Formula, Case, Theory, Remark, Result
gas-phase reaction BCl2(NEtMe) → BCl2(NHMe) + C2H4, -, ωB97M(2)//PBE0-D3(BJ), not checked against measurements, activation enthalpy at 298 K (one step) 348.6 kJ/mol
gas-phase reaction Pt(CH3)3Cp → Pt(CH3)2 + cyclo[CH(CH3)CHCHCHCH], -, r²SCAN+rVV10//PBE0-D3(BJ), the same calculation in ωB97M-V missed its lab check on main-group barriers, activation enthalpy at 298 K (one step) 191.0 kJ/mol
gas-phase reaction Pt(CH2CHCH2)2 → Pt + CH2CHCH2CH2CHCH2, -, rev-vdW-DF2//PBE0-D3(BJ), the same calculation in ωB97M-V missed its lab check on main-group barriers; the saddle lies below the separated products; the products need a change of spin, activation enthalpy at 298 K (one step) 193.9 kJ/mol
the gas-phase silylation Si(CH3)3(N(CH3)2) + Si2H6 → CH3N(CH3)Si(CH3)2SiH3 + SiH3CH3, -, PBE0-D3(BJ)//ωB97X-D3(BJ), not checked against measurements, "activation enthalpy at 298 K (from separated reactants, singlet path) 313.4 kJ/mol"
vapor-phase ligand metathesis of RuOF4 with Al(CH3)3 giving RuO(CH3)F3 and Al(CH3)2F, -, r²SCAN-D4//ωB97X-D3(BJ) (ωB97X-V for some structures), not checked against measurements, "activation enthalpy at 298 K (from separated reactants, singlet path) -53.6 kJ/mol"
gas-phase reaction MoOCl4 + SiH(OSiH3)3 → MoO(Si(OSiH3)3)Cl3 + HCl, second reactant: a molecular model of a hydride; surface modeled: silica, ωB97M-V//ωB97X-D3(BJ) (ωB97X-V for some structures), not checked against measurements, "activation enthalpy at 298 K (from separated reactants, singlet path) 103.6 kJ/mol"
gas-phase reaction between Zn(C2H5)2 and OH yielding Zn(CH3CH)(C2H5) and H2O by abstraction, -, ωB97M-V//ωB97X-D3(BJ), this method missed its lab check on activation energies, "activation enthalpy at 298 K (from separated reactants, doublet path) -50.3 kJ/mol"
protolytic elimination of HCl from BCl3 + H2O2 to form BCl2OOH in the gas phase, -, ωB97M-V//ωB97X-D3(BJ), this method missed its lab check on activation energies, "activation enthalpy at 298 K (from separated reactants, singlet path) 48.0 kJ/mol"